Computed values

Compound	Symmetry	Functional	Result
monoclinic TiTe5	Cm	r2SCAN+rVV10	conduction-band effective mass along b 0.15 m₀; m_e* (4° from [100]) 0.19 m₀; m_e* at 4° from the ab-plane normal 1.5 m₀
tetragonal HfPd6Sn	P4/mmm	DFT (r2SCAN)	avg. Bader vol. (Hf) 12.3 Å^3; avg. Bader vol. (Pd) 16.5 Å^3; avg. Bader vol. (Sn) 15.8 Å^3